DFT results

AsHg2I in R3m, no. 160, neutral iodine vacancy, 28-atom supercell by PBE+SOC => electronic DOS in a window of about ±0.4 eV centered on the Fermi energy 0.193 states/eV per atom
CGe4Sn in P3m1, no. 156, neutral carbon vacancy, 24-atom supercell by optB86b-vdW => electronic DOS in a window of about ±0.4 eV centered on the Fermi energy 0.316 states/eV per atom
HgNa3 in I4/mmm, no. 139, lutetium atom occupying a sodium lattice site (next to 4 Hg and 4 Na), site fraction 1/24 by DFT-PBEsol => electronic DOS in a window of about ±0.4 eV centered on the Fermi energy 0.466 states/eV per atom
NbS3SeW in P3m1, no. 156, neutral sulfur vacancy (site 1 of 3), 24-atom supercell by GFN1-xTB (tight binding) => electronic DOS in a window of about ±0.4 eV centered on the Fermi energy 0.555 states/eV per atom